Computed values

Crystal & Symmetry & System & Theory & Remark & Result \\
\hline
InBP$_2$ & No. 115 & - & DFT (PBE) & - & bulk modulus B 92 GPa \\
Pd$_2$SrAs$_2$ & No. 139 & +3% biaxial strain in the (001) plane & r2SCAN meta-GGA & - & energy relative to the unstrained structure 13.06 meV atom⁻¹; mean in-plane normal stress in the tension-positive convention 3.456 GPa \\
FeB-type hafnium monosilicide & - & -2% biaxial strain in the (001) plane & DFT (PBE) & - & maximum first-shell bond length around silicon 2.869 angstrom; strain along the (001) plane normal 1.095 % \\
Au$_3$Rb$_3$Sb$_2$ & No. 166 & -0.75% uniaxial strain along [0001] & DFT (PBE) & - & direction-averaged hole mass m$_h$ (harmonic mean) 0.484 m0; energy relative to the unstrained structure 0.177 meV atom⁻¹; tension-positive uniaxial stress -0.210 GPa \\
vanadium diselenide (VSe$_2$) & - & sheet, +2.4% biaxial strain in its plane & r2SCAN meta-GGA & not the ground state; without LO-TO splitting & ω$_{max}$(Γ) 294 1/cm \\
CrMnSe2 & Imm2 & - & DFT (PBE) & - & total magnetic moment per atom 1.96 μ_B/atom \\
Mg2InAl3O8 & R-3m & - & DFT (PBEsol) & - & calculated direct gap E$_g$,dir 3.597 eV \\
CdHgTe2 & P3m1 & +2.4% uniaxial strain along [1-100], other dimensions held & PET-OMAD-S (machine-learned potential) & - & energy relative to the unstrained structure 3.470 meV atom⁻¹; tension-positive uniaxial stress 1.334 GPa \\